* trigonal CrCu₂F₉ in P3̄c1, trigonal: r2SCAN+U mass per unit volume 4.39 g/cm³, energy above the convex hull of competing phases 1 meV atom⁻¹
* monoclinic V₂Ba₆O₁₁ in Pm, monoclinic: r²SCAN mean atomic volume 16.8 A^3/atom
* NaLuMnSc2F12 in P3: r²SCAN formation enthalpy -3.87 eV atom⁻¹
* α-Zr₂N₂S, element: N: r2SCAN+rVV10, harmonic lowest Γ-point optical phonon frequency (r2SCAN, negative if imaginary) 164 cm⁻¹, frequency of the top phonon branch at Γ at the r2SCAN level, ignoring LO-TO splitting 594 cm⁻¹, lowest wavenumber of the cell-doubling phonons calculated with r2SCAN (negative if imaginary) 81 cm⁻¹, largest imaginary phonon frequency (r2SCAN, given as negative, 0 if none) 0 cm⁻¹, highest phonon frequency calculated with r2SCAN 709 cm⁻¹, r2SCAN phonon frequency averaged over all modes 348 cm⁻¹
* PbOs2O6 in P-1: r²SCAN mean atomic volume 12.2 A^3/atom
* monoclinic InMnNaS₃ in P2₁, monoclinic: r²SCAN mass per unit volume 3.19 g/cm³, energy above the convex hull of competing phases 43 meV atom⁻¹, atomisation energy per atom 3.66 eV atom⁻¹
* K2PtSe2 in Immm: PBE mean atomic volume 28.1 A^3/atom
* cubic IrBa₂LiO₆ in Fm3̄m, cubic: r²SCAN mass per unit volume 7.12 g/cm³, energy above the convex hull of competing phases -65 meV atom⁻¹, atomisation energy per atom 5.00 eV atom⁻¹
* tetragonal PtBaC₂ in P4/mmm, tetragonal: r²SCAN total magnetic moment per atom 0.00 μB per atom
* orthorhombic VLuO₃ in Fddd, orthorhombic: r2SCAN+U total magnetic moment per atom 0.00 μB per atom
* trigonal NbNi₂KO₆ in P312, trigonal: r2SCAN+rVV10 mean atomic volume 13.9 A^3/atom
* gillespite-type CrSrSi₄O₁₀: r2SCAN+U (remark: the magnetic order is undecided) total magnetic moment per atom 0.00 μB per atom
* triclinic La₃NaCsF₁₁ in P1, triclinic: PBE mass per unit volume 4.46 g/cm³, atomisation energy per atom 5.44 eV atom⁻¹
* GaNaSi₂O₆ clinopyroxene: r²SCAN total magnetic moment per atom 0.00 μB per atom
* ThNiAl in P-62m: r²SCAN modulus of rigidity (G) 49 GPa, E 128 GPa
* SrSnN2 in R-3m: r²SCAN ion-clamped dielectric constant (r²SCAN) 7.17